Simulation summary

Q: What does r2SCAN give for a neutral native hafnium interstitial in hexagonal hafnium telluride HfTe [P-6m2] (periodic cell with 36 atoms)?
A: The density of states within about 0.4 eV of the Fermi energy is 0.313 states/eV per atom.

Task: estimate the HSEsol result for Ni substituting for In in phi-AgIn2 [I4/mcm] (1 in 16).
Answer: density of states within about 0.4 eV of the Fermi energy 0.338 states/eV per atom

Task: estimate the r²SCAN+D3(BJ)-ATM+SOC result for Al substituting for As in Ba4AsSe2 [Cmcm] (16.7% Al).
Answer: density of states within about 0.4 eV of the Fermi energy 0.544 states/eV per atom

Q: What does rVV10 give for a neutral vacancy on the nickel sublattice (site 4 of 4) in orthorhombic RhNi4CuAl6 intermetallic [Amm2] (periodic cell with 24 atoms)?
A: The density of states within about 0.4 eV of the Fermi energy is 0.382 states/eV per atom.

Task: estimate the SOGGA result for monoclinic Pt4Pd3Ni intermetallic [C2/m].
Answer: density of states within about 0.4 eV of the Fermi energy 1.571 states/eV per atom, near-EF spin polarization -17.79 % and largest local magnetic moment (spin contribution) 0.793 μB

Q: What does LDA give for gold substituting for platinum in tetragonal BaTiPt intermetallic [P4/nmm] (1/8 substitution)?
A: The density of states within about 0.4 eV of the Fermi energy is 1.111 states/eV per atom.

Q: What does LDA give for a neutral vacancy on the silicon sublattice (next to 4 Mo, 5 Si and 1 W) in tetragonal niobium tungsten molybdenum silicide NbWMo2Si8 [I4/mmm] (periodic cell with 24 atoms)?
A: The density of states within about 0.4 eV of the Fermi energy is 0.415 states/eV per atom.

Task: estimate the LDA result for a neutral H interstitial in Zr3AlO [Cmcm] (30-atom cell).
Answer: density of states within about 0.4 eV of the Fermi energy 0.597 states/eV per atom

Task: estimate the r2SCAN result for Pt substituting for Ir in Fe3Ir [R-3m] (1 in 8).
Answer: density of states within about 0.4 eV of the Fermi energy 0.485 states/eV per atom, near-EF spin polarization -29.98 %, total magnetization of the cell 75.98 μB and largest local magnetic moment (spin contribution) 3.034 μB

Q: What does PBEsol give for tin substituting for aluminum in rhombohedral Nb2Cr3Al intermetallic [R-3m] (1/4 substitution)?
A: The density of states within about 0.4 eV of the Fermi energy is 0.663 states/eV per atom.

Task: estimate the HSE06 result for magnesium substituting for calcium (12-fold site) in trigonal calcium gold zinc antimonide Ca3Au2Zn2Sb4 [P-3m1] (1/9 substitution).
Answer: density of states within about 0.4 eV of the Fermi energy 0.096 states/eV per atom

Task: estimate the HSE06 result for lead substituting for aluminum in cubic ScAu2Al intermetallic [Fm-3m] (1/8 substitution).
Answer: density of states within about 0.4 eV of the Fermi energy 0.306 states/eV per atom